Computed values

Crystal, System, Theory, Remark, Bader effective charge of ruthenium in the ground state [e], "Bader charge on Ru in the core-hole state, including the charge of the hole [e]"
"(2×2)-O/Ru(0001) (0.25 ML, hcp hollow)", "surface Ru atom (bonded to 9 Ru, and to I of the adsorbate; 1.2 Å below the adsorbate-free surface's top heavy atom; one of 3 alike) beside intact adsorbed SiI4, coverage = 0.99/nm2", r2SCAN on r2SCAN+rVV10 geometries, "at best metastable, as a reacted form is lower", 0.00, -0.28